- Pb$_3$O$_4$ (space group Pbam): HSE06 calculated band gap E$_g$ 2.04 eV; vs experiment: Pb3O4 (P42/mbc): band gap = 2.1 eV (diffuse reflectance spectroscopy)
- Sb$_2$OS$_2$ (space group C2/m): DD-PBE0 calculated band gap E$_g$ 1.76 eV